CaSnBr<sub>4</sub> (space group C2/m), neutral missing Ca atom (v<sub>Ca</sub>), supercell size: 36 atoms by r2SCAN0 => computed energy of the lowest unoccupied state relative to the highest occupied state 1.937 eV
Sc<sub>3</sub>In<sub>3</sub>TiSe<sub>8</sub> (space group R-3m) by HSE06 => computed energy of the lowest unoccupied state relative to the highest occupied state 0.123 eV
ecandrewsite (ZnTiO<sub>3</sub>), Re incorporated on the Zn sublattice (Re<sub>Zn</sub>), 1 out of 8 by HSE06 (remark: doubtful: the cell's symmetry or starting geometry may have kept it from a lower structure) => computed energy of the lowest unoccupied state relative to the highest occupied state 0.000 eV
In<sub>3</sub>N<sub>2</sub>As (space group P3m1), Ge incorporated on the In sublattice (Ge<sub>In</sub>) (site 1 of 6), 1 out of 18 by PBEsol => computed energy of the lowest unoccupied state relative to the highest occupied state 0.000 eV
Si<sub>2</sub>CN<sub>4</sub> (space group Aea2), Mn incorporated on the Si sublattice (Mn<sub>Si</sub>), doped with 25% manganese by r2SCAN => computed energy of the lowest unoccupied state relative to the highest occupied state 0.486 eV
RuAl<sub>2</sub> (space group I4/mmm), Na incorporated on the Ru sublattice (Na<sub>Ru</sub>), 1 out of 9 by AM05 => computed energy of the lowest unoccupied state relative to the highest occupied state 0.000 eV
thortveitite-type Y<sub>2</sub>Si<sub>2</sub>O<sub>7</sub>, Ru incorporated on the Si sublattice (Ru<sub>Si</sub>), doped with 16.7% ruthenium by r2SCAN => computed energy of the lowest unoccupied state relative to the highest occupied state 1.583 eV
SnGe10Si (space group P3m1), neutral Ge vacancy (site 9 of 10), 48-atom cell by r2SCAN => computed energy of the lowest unoccupied state relative to the highest occupied state 0.000 eV